First-principles data

| Crystal | Symmetry | Case | Method | Result |
|---|---|---|---|---|
| hafnium boride (HfB2) | P6/mmm | AlB2-type, uniaxial tension along [10-10], other stress components relaxed | r2SCAN | volume change (at 12.5% tensile strain) 7.4 %; volume change (at 13.8% tensile strain) 7.9 %; volume change (at 15% tensile strain) 8.5 % |
| indium arsenide (InAs) | F-43m | [210] tensile deformation with full transverse and shear relaxation | r2SCAN | volume change (at 15% tensile strain) 5.2 %; volume change (at 17.5% tensile strain) 5.6 %; volume change (at 20% tensile strain) 5.9 %; volume change (at 22.5% tensile strain) 5.5 %; volume change (at 24% tensile strain) 4.8 %; volume change (at 25% tensile strain) 4.3 % |